Computed values

[r²SCAN+rVV10] bare C54-phase TiSi₂(001), MoO2Cl2 adsorbed on a full inhibitor layer of acetylacetone (enol) (bound by Hacac → C5H7O2* + H*; 2.6 per nm²), 1.57 nm² cell (remark: the adsorbed precursor is ionized, so this holds only at about one per cell; the slab has a lower form): nearest-neighbor distance from the molecule's Mo to inhibitor H = 2.82 Å, vertical distance of the precursor's Mo above the undisturbed layer's highest heavy atom = 0.8 Å, net Bader charge on the adsorbed molecule = -0.66 e
[DD-r²SCAN] diamond (carbon), substitutional Mo, net spin 2 μB at charge 0 and 1 μB at charge -1 (remark: such values missed their lab check): vertical photoluminescence energy for electron capture at charge 0 = 1.29 eV, vertical excitation energy from the defect level to the CBM, initial charge state -1 = 1.35 eV, classical (Franck-Condon) emission energy for radiative hole capture at charge -1 = 4.24 eV, vertical hole photoionization energy of the defect in charge state 0 = 4.30 eV
[optB88-vdW//r²SCAN+rVV10] bare TiN(100), reaction [C4H9S]* + Mo(PhEt)2 → [C4H9S]Mo(PhEt)* + PhEt (Mo(PhEt)2 = bis(ethylbenzene)molybdenum) at a full inhibitor layer of butanethiol (bound by BuSH → C4H9S* + ½ H2; 5.6 per nm²), 1.78 nm² cell (remark: not checked against measurements; from a constrained structure, not a true saddle; its electronic state is in doubt; the reference layer relaxed to a lower form): reaction barrier from the adsorbed state = 6.30 eV
[r²SCAN+rVV10] polar Pca2₁ ZrO₂ containing Lu on 12.5% of cation sites together with compensating O-site vacancies on 3.12% of O sites, stress-free, one quasi-random Zr28Lu4O62 cell, single domain, axis 1 the long one and 3 along the polarization as counted from fluorite (remark: not checked against measurements; functionals disagree widely): substrate-clamped piezoelectric response d33,f along c = -1.10 pm/V
[transition-state theory on r²SCAN+rVV10] a-Al₂O₃ slab with 7.2 surface OH per nm², reaction [C6H5N]H* + Hf(NMe2)4 → [C6H5N]Hf(NMe2)3* + HNMe2 (Hf(NMe2)4 = tetrakis(dimethylamido)hafnium) at a full inhibitor layer of aniline (bound by aniline + OH* → C6H6N* + H2O; 4.5 per nm²), less one molecule per cell,, 1.11 nm² cell, gas at 10 Pa (remark: not checked against measurements; one patch of a glass that a learned potential made; the slab has a lower form; with estimated vibrations): Arrhenius E_a of the reaction from the adsorbed state at 250 °C = 1.79 eV, log10 of the forward prefactor in s⁻¹ at 250 °C, with the adsorbed state as the initial state = 8.9, log10 of the first-order rate constant for reaction of the adsorbed species, in s⁻¹, at 250 °C = -8.3, log10(k_rev/s⁻¹) at 250 °C = 8.5, lg of the reactive collision probability at the surface at 250 °C = -21.2
[r²SCAN+rVV10 on rev-vdW-DF2 geometries] WO₃(001) (monoclinic, clean surface), ordered monolayer of the thiol C12H26S (R-SH → RS* + H*, R = dodecyl, H* on a surface anion), 1.84 molecules per nm², 1 per cell (remark: not checked against measurements; protons moved, so the layer isn't quite the equation's product): average reaction energy per adsorbate (uncoated surface and gas as reference, negative = favourable) = -1.82 eV
[scalar-relativistic r²SCAN] isolated neutral K–Ag atom pair, lowest electronic state found, spin-unrestricted: ⟨S^2⟩ at 0.6 Å separation = 2.00, ⟨S^2⟩ at 0.7 Å separation = 0.00, ⟨S^2⟩ at 0.8 Å separation = 0.00, ⟨S^2⟩ at 0.9 Å separation = 0.00, ⟨S^2⟩ at 1 Å separation = 0.00, ⟨S^2⟩ at 1.1 Å separation = 0.00
[rev-vdW-DF2//r²SCAN+rVV10] β-Si₃N₄(0001) (NH₂: 6.0 nm⁻², NH: 6.0 nm⁻²), etch step (*N)2(*NH)Si(OCH3) + HF(g) + H2O(g) → (*N)2SiF(OCH3)···*NH2 + H2O(g) (HF adding across the Si-N back bond (to *NH), with H2O as the proton's relay), 1.50 nm² cell (remark: not checked against measurements): combined adsorption energy E_ads of both molecules in the pre-reaction complex (negative if favourable) = -1.22 eV, relative energy of the separated products (separated reactants = 0) = 0.25 eV, ΔE (separated reactants → adsorbed products) = -0.22 eV, desorption energy E_des of the volatile product = 0.48 eV
[ωB97M-V//ωB97X-D3(BJ)] gas-phase dissociation W(NtBu)2(NMe2)⁻ → W(NtBu)(NMe2)⁻ + NtBu (remark: not checked against measurements; a ground state's spin is unsure): dissociation energy (T = 0 K) = 5.84 eV
[ωB97M-V//PBE0-D3(BJ)] gas-phase reaction In(NMe2)3 + H2O → In(NMe2)2(OH) + HNMe2 (remark: not checked against measurements; the saddle lies below the separated products; the reactants first form a complex; the barrier from the reactants' complex may be much higher): enthalpy of activation, ΔH‡, at T = 298 K for a single step, with separated reactants as the zero of enthalpy = -45.4 kJ mol⁻¹, G_TS − ΣG(separated reactants) at 298 K and 1 bar, one step = 1 kJ mol⁻¹, G_TS − ΣG(separated reactants) at 500 K and 1 bar, one step = 33 kJ mol⁻¹, G_TS − ΣG(separated reactants) at 700 K and 1 bar, one step = 63 kJ mol⁻¹
[LDA on r²SCAN+rVV10 geometries] a vacancy of O at the 180° domain wall on (010) in polar orthorhombic (Pca21) Hf0.5Zr0.5O2, with the tetragonal pattern reversed and the polar layers in register, which is locally Pbca, cations ordered in planes that alternate along c, at +1% biaxial strain across the polar axis, charge 0, defect at (0.25, 0.75, 0.25) of the non-polar parent's cell, 3-fold O site, one defect per 53 Å² of wall, wall moving with oxygen crossing the cation plane (remark: not checked against measurements): E_a for the wall step through the defect, easier direction = 0.711 eV, energy barrier for the domain wall to step through the defect in the harder direction = 0.772 eV, maximum cumulative energy rise as the domain wall passes the defect, easier direction = 0.813 eV, highest overall energy barrier for domain-wall motion past the defect in the harder direction = 0.831 eV, domain-wall motion barrier without the defect, for the same wall area = 0.783 eV
[r²SCAN] cobalt disilicide (CoSi₂) (space group Fm-3m, cubic), Mo in solid solution, rich limits set by the pure elements or spontaneous vacancies, ignoring other compounds (remark: this method missed its lab check; this route is in doubt): Q (V_Co mechanism, equilibrium, Co-rich, from the most stable site) = 6.18 eV, activation energy for Co-vacancy-mediated diffusion at equilibrium under Si-rich conditions, referenced to the most stable site = 3.49 eV
[PBE0-D3(BJ)//ωB97X-D3(BJ)] process FeCl₂(CO)₂(g) + e⁻ → FeCl(CO)₂(g) + Cl⁺(g) + 2e⁻ (remark: not checked against measurements; a ground state's spin is unsure): thermodynamic energy threshold E_thr at 0 K = 16.25 eV
[PBE0-D3(BJ)//ωB97X-D3(BJ)] gaseous FeOCl2, name: dichlorooxoiron: E(triplet) − E(quintet) = 0.27 eV
[r²SCAN-D4//ωB97X-D3(BJ)] gas-phase DEA reaction NbO₂ + e⁻ → NbO⁻ + O (remark: not checked against measurements): thermodynamic energy threshold E_thr at 0 K = 5.77 eV
[r²SCAN ΔSCF on r²SCAN+rVV10 geometries] Mo(110)-(2×1) with 0.5 ML of O in threefold hollow sites, O atom (in C5H7O2; bonded to C, and to 3 Mo of the surface; one of 2 alike) of reacted acetylacetone (enol) (split into C5H7O2 (on Mo) and H (on Mo)), coverage 0.89 per nm² (remark: its lab check passed, but had no case like this; other products may be lower): O 1s binding energy (referenced to the Fermi level, calibrated to one measured line) = 532.33 eV
[r²SCAN] amorphous In-Ga-Zn-O (In:Ga:Zn = 2:1:1), O atom (bonded to 1 In, 1 Ga and 1 Zn; 3.95 Å from the defect) at interstitial H (charge -1; as H on metal; nearest metals Zn at 1.6 Å, Ga at 1.8 Å, In at 3.0 Å, In at 3.2 Å and Zn at 3.3 Å) (remark: such values missed their lab check; a learned potential made the glass; usually not the lowest form at this charge; the sign means little, as η is near 1): electric quadrupole coupling constant C_Q of the O-17 nucleus = -5.00 MHz, electric field gradient asymmetry parameter = 0.96
[LAK on r²SCAN geometries] amorphous InZnO_x (In/Zn = 1/2), In atom (neighbours O at 2.13, 2.14, 2.16, 2.24, 2.28 and 2.29 Å; nearest metal Zn at 3.02 Å; 4.77 Å from the defect) at interstitial H (charge 0; as H on metal; nearest metals Zn at 1.7 Å, Zn at 1.8 Å, Zn at 2.5 Å, Zn at 3.1 Å and In at 3.3 Å) (remark: a learned potential made the glass; the structure isn't a minimum in HSE06; this form is never the stable one in HSE06): atomic s spin population ρ_s in the PAW sphere = -0.002 electrons, p component of the local spin magnetization in the PAW sphere = -0.001 electrons, d component of the site-projected spin magnetisation (PAW sphere) = 0.001 electrons
[PBEsol ΔSCF on r²SCAN+rVV10 geometries] bare, unpassivated (-111) surface of the monoclinic polymorph of ZrO₂, Si atom (bonded to 3 C and Cl) of intact adsorbed SiMe3Cl, coverage 0.75 per nm² (remark: its lab check passed, but had no case like this; at best metastable, as a reacted form is lower): Si 2p3/2 BE (vs. E_vac of the adsorbate-free surface, one-point calibration to experiment) = 106.70 eV
[transition-state theory on r²SCAN+rVV10] a-SiO₂ slab with 4.1 surface OH per nm², reaction O-H* + MoCl5 → O-MoCl4* + HCl, 1.45 nm² cell, gas at 10 Pa (remark: not checked against measurements; one patch of a glass that a learned potential made; the slab has a lower form): Arrhenius activation energy of the gaseous product's desorption step, 250 °C = 0.25 eV, log10 of the prefactor of desorption of the gaseous product in s⁻¹ at 250 °C = 14.5, log10 of the desorption rate constant of the gaseous product in s⁻¹ at 250 °C = 12.1
[PBEsol] rutile TiO2, (111) film at 0% biaxial strain, space group I212121, the ideal rutile cell's axes a ≤ b (remark: the same calculation in r2SCAN+rVV10 missed its lab check; its symmetry isn't settled; r2SCAN+rVV10 missed a lab check of how strain shifts anatase's soft mode; undoped rutile TiO2 comes out much too soft): soft-mode frequency along the a axis = 105 cm^-1, soft-mode frequency (E ∥ b) = 105 cm^-1, soft phonon frequency for polarization along c = 74 cm^-1, soft-mode dielectric strength normalised to the sum over all polar phonons (E ∥ a) = 0.49, soft-mode dielectric strength normalised to the sum over all polar phonons (E ∥ b) = 0.49, soft-mode share of the c-axis lattice permittivity = 1
[HSE06 on r²SCAN geometries] InGaZnO₄ in the amorphous phase, O atom (neighbours In at 2.13 Å (which has 5 O), Ga at 2.17 Å (5 O), In at 2.21 Å (5 O), In at 2.25 Å (6 O); 2.35 Å from the defect) at an O vacancy (charge +2; the missing O was bonded to 3 In and 1 Zn; nearest metals In at 2.2 Å, In at 2.4 Å, Zn at 2.5 Å, In at 2.5 Å and Zn at 3.1 Å) (remark: such values missed their lab check; a learned potential made the glass): electric quadrupole coupling constant C_Q of the O-17 nucleus = 3.94 MHz, electric field gradient asymmetry parameter = 0.52
[PBE0-D3(BJ)/SMD//B3LYP-D4 with no outer waters and a literature proton hydration energy] aqueous-phase conversion of [NbOF₄(H₂O)]⁻ to [NbOF₄(OH)]²⁻ with release of H⁺ (remark: the same calculation in ωB97M-V/SMD missed its lab check; the method's mean absolute error on like measurements is 4.1 log units): −log K_a at 25 °C = 11.8
[PBEsol on r²SCAN geometries] elemental silicon (Si) (space group Fd-3m, cubic), γ-line for a rigid shift of 1/2[1-10] on the (111) plane, in the shuffle set (remark: not checked against measurements): unstable stacking-fault energy, relaxed only along the normal = 1479 mJ/m²
[RPBE ΔSCF on r²SCAN+rVV10 geometries] pristine Ir(111), surface Ir atom (bonded to 9 Ir, and to C of the adsorbate; 0.1 Å above the adsorbate-free surface's top heavy atom; one of 2 alike) beside the adsorbed product of the step Ru(EtCp)2 → C14H17Ru* + H* (Ru(EtCp)2 dissociates at a C-H bond of an ethyl's CH3), coverage 0.98 per nm² (remark: its lab check passed, but had no case like this; the product may have lower forms): Ir 4f7/2 binding energy (referenced to the Fermi level, calibrated to one measured line) = 60.46 eV, XPS chemical shift of Ir 4f7/2 from the substrate component = -0.34 eV
[PBEsol + Boltzmann transport with electron-phonon scattering] NaCl-type indium(II) telluride (remark: the same calculation in r2SCAN missed its lab check on Hall coefficients for a constant mean free path; without dispersion, so weakly bound layers or chains may lie too far apart; the phonons aren't converged): ordinary low-field Hall coefficient R_H at 295 K (negative for electrons) = -3.28 ×10⁻¹⁰ m³/C, phonon-limited Hall mobility μ_H at 295 K = 18 cm²/(V s)
[ωB97M-V/SMD//B3LYP-D4] the third intermediate in the aqueous cleavage of the Si-O bond of SiF3-OGe(OH)3 (a cluster model of SiGe's oxide) by OH⁻, 3 further explicit waters, etchant at 1 mol/L, associative path; at this point: adduct: Wiberg bond index of the Si–O bond to the leaving group = 0.34, partial charge on the central Si from IAO population analysis = 1.94 e, leaving O atom charge (IAO) = -0.81 e
[scalar-relativistic r²SCAN] isolated neutral Li–Ta atom pair, lowest electronic state found: highest occupied one-electron energy level at an internuclear separation of 1.5 Å = -4.44 eV, highest occupied one-electron energy level at an internuclear separation of 1.6 Å = -3.87 eV, highest occupied one-electron energy level at an internuclear separation of 1.8 Å = -3.84 eV, highest occupied one-electron energy level at an internuclear separation of 2 Å = -3.68 eV, highest occupied one-electron energy level at an internuclear separation of 2.2 Å = -3.48 eV
[ωB97M-V/C-PCM//B3LYP-D4] the aqueous cleavage of the Si-O bond of Si(OSiH3)2(OH)-OSiH3 (a cluster model of SiO2) by NH2OH (by its O), 3 further explicit waters, etchant at 1 mol/L, associative path (remark: this method missed its lab check): maximum Gibbs energy rise from the reactants or any minimum to a later transition state at 25 °C = 93.7 kJ mol⁻¹, log10 of the Eyring rate constant per bond (s⁻¹) at 25 °C and 1 M etchant = -3.6
[rev-vdW-DF2] decomposition of adsorbed SiCl₂N(CH₃)₂ to adsorbed N(CH₃)₂ and adsorbed SiCl₂ on Co/Si-terminated CoSi(100): length of the breaking N-Si bond in the transition state = 2.83 Å, modulus of the imaginary harmonic frequency of the transition structure on a rigid slab = 228 cm^-1, net atomic Bader charges summed over the adsorbate in the transition state = -0.56 e, ΔE_ZPE‡ for the forward reaction = -0.05 eV
[r²SCAN+rVV10] hydroxylated bixbyite In₂O₃(111) with 3.4×10¹⁴ cm⁻² bridging OH groups, reaction O-H* + MoO2Cl2 → O-MoO2Cl* + HCl (first ligand exchange), 1.78 nm² cell: d(Mo-O) of the new bond, product = 1.76 Å
[r²SCAN+rVV10] wurtzite GaN with Y on 16.7% of the cation sites, (0001) film at +2% biaxial strain, one quasi-random Ga40Y8N48 cell: (Z*_11 + Z*_22)/2 of Ga, mean, with axis 3 along c = 2.70 e, average Born effective charge of Ga along the c axis = 2.77 e, (Z*_11 + Z*_22)/2 of Y, mean, with axis 3 along c = 3.17 e, average Born effective charge of Y along the c axis = 3.57 e, (Z*_11 + Z*_22)/2 of N, mean, with axis 3 along c = -2.78 e, average Born effective charge of N along the c axis = -2.91 e